Calculated properties

zircon (ZrSiO4), Ta_Si / HSE06 (remark: this method missed its lab check on levels) / zero phonon line (hole capture at charge 0) 5.21 eV / relaxation energy (hole capture at charge 0) 1.21 eV / mean phonon energy (hole capture at charge 0) 70 meV / lower bound on the Huang Rhys factor (hole capture at charge 0) 17.2 / classical barrier to nonradiative capture (hole capture at charge 0) 3.30 eV / emission peak if radiative (hole capture at charge 0) 4.00 eV
HfZrO4 (Cmmm), interstitial Li / r²SCAN with HSE06 band edges + a polaron self-interaction correction (remark: the carriers may be the host's own; a lower state may be missing) / zero phonon line (hole capture at charge 0) 4.76 eV / relaxation energy (hole capture at charge 0) 0.86 eV / mean phonon energy (hole capture at charge 0) 79 meV / lower bound on the Huang Rhys factor (hole capture at charge 0) 10.9 / classical barrier to nonradiative capture (hole capture at charge 0) 4.41 eV / emission width at 300 K (hole capture at charge 0) 0.64 eV
orthorhombic SBT (No. 36), Pd_i / DD-RSH-CAM (remark: a lower state may be missing; this method missed its lab check on levels) / zero phonon line (hole capture at charge +1) 2.64 eV / relaxation energy (hole capture at charge +1) 1.65 eV / mean phonon energy (hole capture at charge +1) 49 meV / lower bound on the Huang Rhys factor (hole capture at charge +1) 34.0 / classical barrier to nonradiative capture (hole capture at charge +1) 0.15 eV / emission peak if radiative (hole capture at charge +1) 0.99 eV
Ga7AlAs8 (F-43m), Sr on Ga's site, an ordered alloy, on the 24g site with 4 As neighbours at a mean 2.46 Å / r²SCAN with HSE06 band edges (remark: this method missed its lab check on levels) / zero phonon line (electron capture at charge 0) 1.01 eV
ordered In0.125Al0.875N (No. 8), Pt_i, an ordered alloy / HSE06 (remark: a lower state may be missing; this method missed its lab check on levels) / zero phonon line (electron capture at charge +1) 3.21 eV / relaxation energy (electron capture at charge +1) 1.07 eV / mean phonon energy (electron capture at charge +1) 59 meV / classical barrier to nonradiative capture (electron capture at charge +1) 1.08 eV / emission peak if radiative (electron capture at charge +1) 2.14 eV / emission width at 300 K (electron capture at charge +1) 0.65 eV
rhombohedral lanthanum aluminum oxide (No. 167), Bi_La / DD-RSH-CAM (remark: a less sure level; a charge may not be stable) / zero phonon line (hole capture at charge -1) 5.68 eV / relaxation energy (hole capture at charge -1) 1.18 eV / mean phonon energy (hole capture at charge -1) 61 meV / classical barrier to nonradiative capture (hole capture at charge -1) 4.28 eV / emission peak if radiative (hole capture at charge -1) 4.50 eV / emission width at 300 K (hole capture at charge -1) 0.69 eV
ordered Ga0.5Al0.5Sb (No. 115), W_i, an ordered alloy / DD-RSH-CAM (remark: a lower state may be missing; this method missed its lab check on levels) / zero phonon line (electron capture at charge +1) 0.64 eV / relaxation energy (electron capture at charge +1) 0.08 eV / emission peak if radiative (electron capture at charge +1) 0.56 eV / emission width at 300 K (electron capture at charge +1) 0.15 eV
YAG (Y3Al5O12) (Ia-3d), Nb on Al's site, on the 16a site with 6 O neighbours at a mean 1.92 Å / HSE06 / zero phonon line (hole capture at charge +1) 3.75 eV / relaxation energy (hole capture at charge +1) 1.16 eV / mean phonon energy (hole capture at charge +1) 85 meV / lower bound on the Huang Rhys factor (hole capture at charge +1) 13.7 / classical barrier to nonradiative capture (hole capture at charge +1) 1.45 eV / emission peak if radiative (hole capture at charge +1) 2.59 eV
zinc-blende ZnS, Si_i / r²SCAN with HSE06 band edges (remark: a lower state may be missing) / zero phonon line (hole capture at charge 0) 1.80 eV / relaxation energy (hole capture at charge 0) 0.79 eV / emission width at 300 K (hole capture at charge 0) 0.49 eV
ordered Ge0.25Si0.75 (No. 115), S_Ge, an ordered alloy / DD-RSH-CAM (remark: a less sure level; a charge may not be stable; this method missed its lab check on levels) / zero phonon line (electron capture at charge +2) 0.52 eV / relaxation energy (electron capture at charge +2) 0.04 eV / emission peak if radiative (electron capture at charge +2) 0.48 eV / emission width at 300 K (electron capture at charge +2) 0.11 eV
bromellite (beryllia), Ca_Be / r²SCAN with HSE06 band edges + a polaron self-interaction correction (remark: the carriers may be the host's own) / zero phonon line (electron capture at charge +1) 8.39 eV / relaxation energy (electron capture at charge +1) 1.49 eV / mean phonon energy (electron capture at charge +1) 103 meV / lower bound on the Huang Rhys factor (electron capture at charge +1) 14.5 / classical barrier to nonradiative capture (electron capture at charge +1) 8.02 eV / emission width at 300 K (electron capture at charge +1) 0.94 eV
ordered Ga0.125Al0.875N (No. 8), vanadium atom occupying an Al lattice site, an ordered alloy, on the 4b site with 4 N neighbours at a mean 1.89 Å / DD-RSH-CAM (remark: this method missed its lab check on levels) / zero phonon line (electron capture at charge +1) 3.67 eV / relaxation energy (electron capture at charge +1) 0.89 eV / mean phonon energy (electron capture at charge +1) 96 meV / lower bound on the Huang Rhys factor (electron capture at charge +1) 9.3 / classical barrier to nonradiative capture (electron capture at charge +1) 2.16 eV / emission peak if radiative (electron capture at charge +1) 2.78 eV